a free-standing (101) film of 8 cation layers cut from non-polar orthorhombic (Pbcn) Hf0.5Zr0.5O2 (indexed on a 4.9 × 5.7 × 5.2 Å cell, Hf and Zr in alternate planes, bare) was studied in PBEsol on r2SCAN+rVV10 geometries (remark: not checked against measurements; it may have no barrier to the lower form; only metastable), where its vacuum-level difference ΔE_vac between the two sides (absolute value) equals 0.06 eV.